{"compound": "TiVGe2Si2", "space_group": "C2", "system": "(100) surface, 4.2 Å film", "method": "DFT (r2SCAN)", "remark": "doubtful: it includes the strain energy of another functional's geometry", "surface energy [J/m²]": 1.42}